Calculated properties

Ta4Zr2C3 (tantalum zirconium carbide) [P3m1] by HSE06 → average DOS within approximately ±0.2 eV of the Fermi level 0.629 states/eV per atom
ZrGa2Ge (zirconium gallium germanide) [I4/mmm] by LDA → average DOS within approximately ±0.2 eV of the Fermi level 0.505 states/eV per atom, mean Fermi speed 5.148 10⁵ m/s